DFT results

a-SiO2 (4.1 Si-CH3/nm²), O atom (in O2; bonded to O, and to C of the surface) of reacted O3 (split into CH3O (with CH3 from the slab, with no bond to the surface) and O2 (on C and Si)), coverage = 0.69/nm2 by HSE06 ΔSCF on r2SCAN+rVV10 geometries (remark: its lab check passed, but had no case like this; one small patch, and a learned potential made the glass; other products may be lower; less sure, as electrons probably drifted into a level that the hole pulls down) -> O 1s binding energy (referenced to the vacuum level of the adsorbate-free surface, calibrated to one measured line) 538.79 eV, O 1s CLS relative to the substrate component 1.51 eV
amorphous Al2O3 with a surface OH density of 7.2 nm⁻², surface O atom (bonded to 2 Al, and to N of the adsorbate; 2.4 Å below the adsorbate-free surface's top heavy atom) beside intact adsorbed NH, coverage = 0.90/nm2 by PBEsol ΔSCF on r2SCAN+rVV10 geometries (remark: one small patch, and a learned potential made the glass; the surface is metastable, as it has a lower form; at best metastable, as a reacted form is lower; a bond of the surface opens) -> O 1s binding energy (referenced to the vacuum level of the adsorbate-free surface, calibrated to one measured line) 537.72 eV, O 1s CLS relative to the substrate component 1.68 eV
hydroxylated monoclinic HfO2(-111) surface (2.3 terminal OH/nm², 2.3 bridging OH/nm²), O atom (bonded to H and C; donating an H bond to O) of intact adsorbed tBuCOOH, coverage = 0.76/nm2 by HSE06 ΔSCF on r2SCAN+rVV10 geometries (remark: its lab check passed, but had no case like this; at best metastable, as a reacted form is lower) -> O 1s binding energy (referenced to the vacuum level of the adsorbate-free surface, calibrated to one measured line) 538.04 eV, O 1s CLS relative to the substrate component 2.84 eV